DFT results

We ran r2SCAN-L on tetragonal Sc2HfPt9 [P4/mmm] and found that its density of states within about 0.4 eV of the Fermi level is 0.549 states/eV per atom.
When the (100) surface plane of tetragonal Mg2IrSi2 [P4/mbm] (15.5 Å thick film) is calculated with r2SCAN, the surface energy is 1.7 J/m2.
When rhombohedral Rh3Ga2S2 [R-3m] is calculated with PBEsol, the density of states within about 0.4 eV of the Fermi level is 0.406 states/eV per atom, the shear modulus (Hill average) is 63.10 GPa, the Young's modulus (Hill average) is 163.0 GPa, the elastic constant C11 is 237.7 GPa, the elastic constant C12 is 87.41 GPa and the elastic constant C13 is 81.09 GPa.
When titanium-site molybdenum (Mo_Ti) (site 2 of 4) in monoclinic Ti7CuAl6 [P2/m] (1/14 substitution) is calculated with PET-OMat-S (machine-learned potential), the substitution energy is 0.3 eV.
When sulfur-site phosphorus (P_S) (next to 2 Cu and 2 Fe) in orthorhombic CuFe2S3 [Pnma] (1/12 substitution) is calculated with MS1 (remark: doubtful: the run may have ended in a false, metastable or unconverged electronic or spin state), the density of states within about 0.4 eV of the Fermi level is 0.640 states/eV per atom.
We ran r2SCAN on a (100) slab of CaAuGa (~8 Å thick, indexed on the ordered crystal's axes, outermost Ca replaced by Ba) and found that its work function is 2.1 eV.
When orthorhombic Zr2PtPd [Pmn21] is calculated with SevenNet-l3i5 (machine-learned potential), the bulk modulus is 141 GPa.
We ran r2SCAN on silicon-site cobalt (Co_Si) in tetragonal dizirconium silicide [I4/mcm] (1/8 substitution) and found that its lattice constant a is 6.587 Å, its lattice constant c is 5.332 Å, its mean distance from the doped site to its 10 nearest neighbours is 2.756 Å and its change in volume per atom is -0.620 %.
When Nb substituting for W (site 1 of 2) in W2MoVTe8 [Pmm2] (1 in 4) is calculated with rVV10, the density of states within about 0.4 eV of the Fermi level is 0.443 states/eV per atom, the spin polarisation near the Fermi level is -7.72 %, the net spin moment of the cell is 2.209 μB and the largest spin moment on one atom is 0.931 μB.
When wurtzite gallium mononitride [P63mc] is calculated with mBJ, the computed widest gap near the Fermi level is 3.086 eV and the computed gap between filled and empty levels is 3.086 eV. In experiments on it, the band gap is 3.39 eV (300 K).
When the (010) surface plane of monoclinic In3P2As [Cc] (18.9 Å thick film) is calculated with PBEsol, the surface energy is 0.6 J/m2.
When the (101) surface plane of tetragonal MgZr3Co2 [P4/mmm] (5.9 Å thick film) is calculated with HSE06 (remark: doubtful), the density of states within about 0.2 eV of the Fermi level is 0.425 states/eV per atom.